Simulation summary

AM05 gives CoAg3 (space group Pm-3m) a bulk modulus of 129 GPa.
DFT-r2SCAN predicts that W3Pt (space group Pm-3n) has a bulk modulus of 319 GPa.